Q: What does r2SCAN+rVV10 give for Y-doped monoclinic Hf₀.₅Zr₀.₅O₂ (P21/c) with Y on 6.25% of cation sites and charge-compensating vacancies on 1.56% of O sites (clamped to the polar phase's (001) plane at -3% biaxial strain, in its own lowest orientation, one quasi-random Hf15Zr15Y2O63 cell)?
A: The average Z*_Born(Y) is 3.93 e, the average Z*_Born(Hf) is 5.15 e, the average Z*_Born(Zr) is 5.24 e and the average Z*_Born(O) is -2.60 e.

Q: What does r2SCAN-D4//ωB97X-D3(BJ) give for the GaCl₂ + NSi₂H₆ dissociation channel of the isolated GaCl₂(NSi₂H₆) molecule (remark: not checked against measurements)?
A: The bond dissociation energy at 0 K is 3.64 eV.

Q: What does scalar-relativistic r2SCAN give for an isolated pair of neutral Ne and Zn atoms (lowest electronic state found)?
A: The energy of the second-lowest electron configuration found relative to the lowest at r = 0.5 Å is 0.78 eV, the energy of the second-lowest electron configuration found relative to the lowest at r = 0.6 Å is 0.26 eV, the energy of the second-lowest electron configuration found relative to the lowest at r = 0.7 Å is 0.53 eV, the energy of the second-lowest electron configuration found relative to the lowest at r = 0.8 Å is 0.42 eV and the energy of the second-lowest electron configuration found relative to the lowest at r = 0.9 Å is 0.52 eV.

Task: estimate the PBEsol on r2SCAN geometries result for vacancy-assisted Si migration in TiAl₃ (I4/mmm, tetragonal) (on Al's site, paired with a vacancy of Al) (remark: the same calculation in r2SCAN missed its lab check; an upper bound).
Answer: E_a for diffusion at constant c_v 0.81 eV